Calculated properties

r²SCAN run on Sr2CuZn6Al (space group R-3m) finished: intraband plasma frequency = 3.52 eV, RMS Fermi velocity = 4.58 ×10⁵ m/s, resistivity–mean free path product (ρλ) = 19.5 ×10⁻¹⁶ Ω m², lowest plasma frequency ω_p = 3.30 eV, largest principal value of ω_p = 3.62 eV, ρλ product along the best axis = 18.2 ×10⁻¹⁶ Ω m²
r2SCAN+rVV10 run on Ca2Sc3Sb4 (space group P21/c) finished: intraband plasma frequency = 1.01 eV, RMS Fermi velocity = 1.51 ×10⁵ m/s, resistivity–mean free path product (ρλ) = 79.5 ×10⁻¹⁶ Ω m², lowest plasma frequency ω_p = 0.97 eV, largest principal value of ω_p = 1.04 eV, ρλ product along the best axis = 76.5 ×10⁻¹⁶ Ω m²
r²SCAN run on Y2Ge (space group Cmcm) finished: intraband plasma frequency = 1.63 eV, RMS Fermi velocity = 3.27 ×10⁵ m/s, resistivity–mean free path product (ρλ) = 63.8 ×10⁻¹⁶ Ω m², lowest plasma frequency ω_p = 1.42 eV, largest principal value of ω_p = 1.80 eV, ρλ product along the best axis = 51.2 ×10⁻¹⁶ Ω m²
r²SCAN run on La2RhIrGe2 (space group Pmc21) finished: intraband plasma frequency = 2.93 eV, RMS Fermi velocity = 3.72 ×10⁵ m/s, resistivity–mean free path product (ρλ) = 23.3 ×10⁻¹⁶ Ω m², lowest plasma frequency ω_p = 2.65 eV, largest principal value of ω_p = 3.31 eV, ρλ product along the best axis = 19.6 ×10⁻¹⁶ Ω m²
r²SCAN run on Mg2MnPt3 (space group Cmmm) finished: intraband plasma frequency = 4.68 eV, RMS Fermi velocity = 7.66 ×10⁵ m/s, resistivity–mean free path product (ρλ) = 18.0 ×10⁻¹⁶ Ω m², lowest plasma frequency ω_p = 3.83 eV, largest principal value of ω_p = 5.74 eV, ρλ product along the best axis = 12.6 ×10⁻¹⁶ Ω m²
r²SCAN run on VMoRu (space group P4/nmm) finished: intraband plasma frequency = 4.85 eV, RMS Fermi velocity = 4.44 ×10⁵ m/s, resistivity–mean free path product (ρλ) = 10.0 ×10⁻¹⁶ Ω m², lowest plasma frequency ω_p = 4.38 eV, largest principal value of ω_p = 5.07 eV, ρλ product along the best axis = 8.95 ×10⁻¹⁶ Ω m²
r²SCAN run on HfNb2Mo8 (space group C2/m) finished: intraband plasma frequency = 6.17 eV, RMS Fermi velocity = 6.97 ×10⁵ m/s, resistivity–mean free path product (ρλ) = 9.57 ×10⁻¹⁶ Ω m², lowest plasma frequency ω_p = 5.32 eV, largest principal value of ω_p = 6.63 eV, ρλ product along the best axis = 8.57 ×10⁻¹⁶ Ω m²
r²SCAN run on Rb2CdPuO6 (space group Fm-3m) finished: intraband plasma frequency = 1.91 eV, RMS Fermi velocity = 2.50 ×10⁵ m/s, resistivity–mean free path product (ρλ) = 34.5 ×10⁻¹⁶ Ω m², current spin polarisation P = -100 %